First-principles data

Q: What does r2SCAN give for a ZrN contact to AlGaAs2(001)?
A: The interfacial energy γ is 1.25 J/m^2.

Q: What does r2SCAN+rVV10 give for P4/nmm BaHfN2(001) on Pnnm RuP2(101)?
A: The work per unit area to separate the interface into two free surfaces is 0.84 J/m^2, the shortest nearest-neighbor distance across the interface is 3.29 angstrom and the dipole-induced potential shift at the interface is -2.72 eV.

Q: What does r2SCAN give for crystalline AlTi on top of amorphous HfO2, with 2 interfacial O atoms per nm² (remark: a learned potential made the glass)?
A: The electrode work function (WF) after interface cleavage is 4.084 eV and the rigid work of separation is 3.624 J/m^2.

Task: estimate the dielectric-dependent PBE0 result for an amorphous Ti0.8Hf0.2O2/single-layer MoS2 stack (remark: a learned potential made the glass; this method failed its lab check).
Answer: calculated Eg (insulator) 4.806 eV

Q: What does r2SCAN+rVV10 with HSE06 band edges give for a bilayer with Mo0.25W0.75S2 on top of In2Se3-oct?
A: The conduction band offset Ec(top layer) − Ec(bottom layer) is 1.351 eV.

Task: estimate the HSE06 result for selenium replacing silicon at the interface between NiSi(212) and Si(001) (1.69×10¹⁴ atoms/cm²) (remark: an idealized interface; the same calculation in r2SCAN failed its lab check).
Answer: n-type Schottky barrier height 0.42 eV and p-type SBH 0.73 eV

Q: What does r2SCAN give for a TiIr contact to 6H-SiC(0001)?
A: The interfacial energy γ is 1.45 J/m^2.

Task: estimate the r2SCAN+rVV10 with HSE06 band edges result for a R-3m NaLuS2(10-14)/R-3m NaTmS2(10-14) junction (remark: 4f levels left out).
Answer: valence band offset Ev(film) − Ev(substrate) 0.03 eV and conduction band offset Ec(film) − Ec(substrate) 0.11 eV

Q: What does r2SCAN+rVV10 give for a P6/mmm NbB2(11-20)/Fdd2 TiP2S6(110) stack (remark: this method failed a lab check: work of separation)?
A: The work per unit area to separate the interface into two free surfaces is 1.37 J/m^2.

Task: estimate the r2SCAN+rVV10 with HSE06 band edges result for an I4_1/amd CaCrO4(101)/C2/m Al2O3(100) junction.
Answer: valence band offset Ev(film) − Ev(substrate) -0.08 eV and conduction band offset Ec(film) − Ec(substrate) -3.16 eV

Task: estimate the HSE06 with r2SCAN's spin-orbit shift result for a bilayer with Mo0.25W0.75Te2 on top of MoSe2.
Answer: calculated Eg(bottom layer) 1.795 eV and calculated Eg(top layer) 1.223 eV

Q: What does r2SCAN+rVV10 give for a Fm-3m Pd(110)/Pnma YScO3(100) stack?
A: The shortest nearest-neighbor distance across the interface is 2.03 angstrom and the dipole-induced potential shift at the interface is 0.84 eV.